PBE+D3(BJ) predicts that AlB<sub>2</sub>N<sub>2</sub>P (Imm2, no. 44) (-2.4% biaxial strain in the (001) plane) has an electronic DOS in a window of about ±0.2 eV centered on the Fermi energy of 0.097 states/eV per atom.
r2SCAN predicts that CeNiSi<sub>2</sub> (Cmcm, no. 63) (-3% biaxial strain in the (001) plane) has an electronic DOS in a window of about ±0.2 eV centered on the Fermi energy of 0.807 states/eV per atom.
PBE gives bcc indium an electronic DOS in a window of about ±0.2 eV centered on the Fermi energy of 0.474 states/eV per atom, a mean Fermi speed of 14.32 10⁵ m/s, an elastic modulus C<sub>11</sub> of 34.25 GPa, an elastic modulus C<sub>12</sub> of 34.55 GPa and an elastic modulus C<sub>44</sub> of 9.29 GPa.
WC gives Sn<sub>3</sub>Te<sub>2</sub> (P2<sub>1</sub>/m, no. 11) an electronic DOS in a window of about ±0.2 eV centered on the Fermi energy of 0.356 states/eV per atom.
PW91 predicts that TaNbC<sub>2</sub> (P-6m2, no. 187) (-1.6% biaxial strain in the (0001) plane) has an electronic DOS in a window of about ±0.2 eV centered on the Fermi energy of 0.799 states/eV per atom, a mean Fermi speed of 3.462 10⁵ m/s, an E<sub>strain</sub> of 12.20 meV/atom and a mean in-plane stress (negative in compression) of -10.17 GPa.
PBEsol gives Heusler VMn<sub>2</sub>Al (Fm-3m, no. 225) (remark: doubtful) an electronic DOS in a window of about ±0.2 eV centered on the Fermi energy of 0.720 states/eV per atom, a mean Fermi speed of 2.239 10⁵ m/s, an electron spin polarization in an energy window around E<sub>F</sub> of -90.74 %, a shear modulus (VRH average) of 109.1 GPa, a Young's modulus E in the Hill approximation of 278.4 GPa and an elastic modulus C<sub>11</sub> of 318.0 GPa.
PBEsol predicts that Ga<sub>3</sub>NAs<sub>2</sub> (Imm2, no. 44) has an electronic DOS in a window of about ±0.2 eV centered on the Fermi energy of 0.038 states/eV per atom.
r2SCAN predicts that orthorhombic platinum silicide (Pnma, no. 62) has an electronic DOS in a window of about ±0.2 eV centered on the Fermi energy of 0.211 states/eV per atom.
revPBE+D3(BJ) predicts that hexagonal close-packed elemental silver (-1% biaxial strain in the (0001) plane) has an electronic DOS in a window of about ±0.2 eV centered on the Fermi energy of 0.282 states/eV per atom, a mean Fermi speed of 13.32 10⁵ m/s and a mean in-plane stress (negative in compression) of -2.310 GPa.
LDA predicts that B1 zirconium monocarbide has an electronic DOS in a window of about ±0.2 eV centered on the Fermi energy of 0.156 states/eV per atom and a mean Fermi speed of 5.569 10⁵ m/s.
WC predicts that PdNi<sub>2</sub> (P6<sub>3</sub>/mmc, no. 194) has an electronic DOS in a window of about ±0.2 eV centered on the Fermi energy of 1.983 states/eV per atom, an electron spin polarization in an energy window around E<sub>F</sub> of -70.75 % and a maximum local spin moment of 0.677 μ_B.
LDA predicts that Pd<sub>3</sub>AlPb<sub>2</sub>Br<sub>2</sub> (Imm2, no. 44) (at 1.5 GPa) has an electronic DOS in a window of about ±0.2 eV centered on the Fermi energy of 0.345 states/eV per atom.
PBEsol gives ZGP (ZnGeP<sub>2</sub>) (R3m, no. 160) an electronic DOS in a window of about ±0.2 eV centered on the Fermi energy of 0.132 states/eV per atom.
rev-vdW-DF2 predicts that PbSiC<sub>2</sub> (Pmm2, no. 25) (at 1 GPa) has an electronic DOS in a window of about ±0.2 eV centered on the Fermi energy of 0.308 states/eV per atom and a mean Fermi speed of 8.012 10⁵ m/s.
LAK predicts that Ta<sub>4</sub>Ru<sub>2</sub>N<sub>3</sub> (C2/m, no. 12) (+1.5% biaxial strain in the (001) plane) has an electronic DOS in a window of about ±0.2 eV centered on the Fermi energy of 0.513 states/eV per atom.
LDA gives molybdenum diarsenide (MoAs<sub>2</sub>) (I4/mmm, no. 139) an electronic DOS in a window of about ±0.2 eV centered on the Fermi energy of 0.681 states/eV per atom.
WC predicts that MoReTe<sub>4</sub> (R3m, no. 160) has an electronic DOS in a window of about ±0.2 eV centered on the Fermi energy of 0.745 states/eV per atom.
PBE predicts that TaVSe<sub>5</sub> (I4mm, no. 107) has an electronic DOS in a window of about ±0.2 eV centered on the Fermi energy of 0.543 states/eV per atom and an electron spin polarization in an energy window around E<sub>F</sub> of 51.37 %.
r2SCAN gives Nb<sub>2</sub>Se<sub>3</sub> (P2<sub>1</sub>/m, no. 11) (+2.4% uniaxial strain along [100]) an electronic DOS in a window of about ±0.2 eV centered on the Fermi energy of 0.453 states/eV per atom.
r2SCAN predicts that V<sub>3</sub>Ge (Pm-3n, no. 223) (on the lattice of V3Sn) has an electronic DOS in a window of about ±0.2 eV centered on the Fermi energy of 1.328 states/eV per atom.
r2SCAN gives Ba<sub>4</sub>MgCdSn<sub>2</sub> (R-3m, no. 166) an electronic DOS in a window of about ±0.2 eV centered on the Fermi energy of 0.213 states/eV per atom.
r2SCAN gives TiTaCoAl (Pmmm) an electronic DOS in a window of about ±0.2 eV centered on the Fermi energy of 0.993 states/eV per atom and a mean Fermi speed of 3.391 10⁵ m/s.
PBE gives MnCo<sub>7</sub> (P4/mmm, no. 123) (+2% biaxial strain in the (110) plane) an electronic DOS in a window of about ±0.2 eV centered on the Fermi energy of 1.282 states/eV per atom, an electron spin polarization in an energy window around E<sub>F</sub> of -72.29 %, a maximum local spin moment of 3.083 μ_B and a mean in-plane stress (negative in compression) of 6.574 GPa.
r2SCAN+rVV10 gives a freestanding sheet of ReSSe (on the lattice of WSSe) an electronic DOS in a window of about ±0.2 eV centered on the Fermi energy of 1.284 states/eV per atom.